rhombohedral LaAlO3 (R-3c), In on Al's site
functional: DFT (r2SCAN)
Bader charge of the In atom (defect charge 0): 1.99 e

BiSbTe$_{3}$ (P2/m), In substitutional on Bi, atomically ordered alloy
functional: r2SCAN+rVV10
Bader charge of the In atom (defect charge 0): 0.87 e

ordered Mg$_{0.5}$Zn$_{0.5}$Se (P$\bar{4}$m2), In substitutional on Zn, atomically ordered alloy
functional: r2SCAN+rVV10
Bader charge of the In atom (defect charge +1): 1.19 e

clean GaAs(110), strained by +3.0% in its plane, neutral In atom on Ga's site, 1.44 nm² cell
functional: r2SCAN+rVV10
Bader charge of the In atom (in the top atomic layer): 0.75 e
Bader charge of the In atom (in the second atomic layer): 0.80 e
Bader charge of the In atom (in the third atomic layer): 0.80 e
Bader charge of the In atom (in the fourth atomic layer): 0.82 e
Bader charge of the In atom (in the sixth atomic layer): 0.82 e